2H-MoTe2 in P63/mmc, interstitial C | HSE06 | nearest-neighbour distance dNN of C (neighbour: Mo), charge +2 2.01 Å